Calculated properties

tetragonal CuRu<sub>4</sub>Nb<sub>3</sub> (I4/mmm), neutral Cu on the Nb site (14-fold site), 32-atom cell
functional: DFT-PBEsol
electronic density of states near the Fermi level (within about 0.4 eV): 0.491 states/eV per atom